First-principles data

compound, space group, case, theory, remark, result
β-trisilicon tetranitride, -, magnesium replacing silicon neighboring germanium replacing silicon, DFT-HSE06, Ge_Si–Mg_Si(-2) is lower with its parts further apart, net spin moment (charge -2) 0 μB
SrW0.5Mo0.5O4, No. 88, statistically disordered mixed crystal, DFT-r2SCAN, -, mixing energy 0.1 meV/atom; interaction parameter 0.002 eV per shared site; density 5.51 g/cm³; volume above Vegard's law 0.0 %
spinel CdSc2Se4, -, "hydrogen interstitial, in the growth that favours it most", r²SCAN+rVV10 with HSE06 band edges, further charges may be stable, formation energy with Fermi level in mid gap 1.42 eV
CdTe0.743Se0.257, F-43m, random alloy, DFT-HSE06, -, calculated band gap with spin-orbit coupling 1.23 eV; calculated gap bowing 0.50 eV